Simulation summary

crystal  case  functional  remark  ΔE_sub [eV]
antifluorite Mg2Si  Bi_Si defect, substituted fraction x = 1/16  DFT-HSE06  doubtful  0.2